Computed values

When TiHf$_3$O$_8$ (Pmmm, #47) is calculated with LDA, the mean atomic volume is 11.5 Å³ per atom.
When AuCoMoTi (P4mm, #99) is calculated with PBE, the mean atomic volume is 15.0 Å³ per atom.
We ran PBE on Sb2AlGaN4 (Pm) and found that its mean atomic volume is 15.0 Å³ per atom.
When beta-InSe (P6$_3$/mmc, #194) is calculated with PET-OMAD-S+D3(BJ) (machine-learned potential), the mean atomic volume is 27.5 Å³ per atom.